DFT results

| formula | symmetry | experiment | theory | ΔH_f [eV atom⁻¹] |
|---|---|---|---|---|
| Mg11V10O21 | Cm, monoclinic | - | r2SCAN | -2.61 |
| Lu11CuTa4O28 | P1, triclinic | - | r²SCANh | -3.47 |
| CsRbNi15In13Sb4 | R3m, rhombohedral | - | r²SCAN+rVV10 | -0.25 |
| MgIn2SiO4 | Cm, monoclinic | - | r2SCAN | -2.13 |
| KTe4 | P2_1/c, monoclinic | - | r2SCAN | -0.42 |
| Ba2SbN3 | Cmc2_1, orthorhombic | - | r2SCAN | -0.42 |
| Na2Pd5AlI2Cl2 | I4/mmm, tetragonal | - | r²SCAN+rVV10 | -0.84 |
| ordered Ge0.25Si0.75C | P-43m, cubic | - | r²SCAN+rVV10 | -0.15 |
| Rh2AlPb | P4/mmm, tetragonal | - | r2SCAN | -0.45 |
| Al2VO4 | P-4m2, tetragonal | - | r²SCAN+U | -3.00 |
| Y2Sc2O4(OH)2Se | Cmmm | - | vdW-DF-cx | -2.79 |
| Cs2CrO4 | Pnma, orthorhombic | formation enthalpy -341.57 kcal/mol (298 K) | r²SCAN+U | -2.10 |